{"compound": "YScTaNbO8", "space_group": "P2", "method": "HSE", "remark": "doubtful: it includes the strain energy of another functional's geometry", "enthalpy of mixing ΔH_mix from the P2 end members YScTa₂O₈ and YScNb₂O₈ [meV/atom]": -3.293}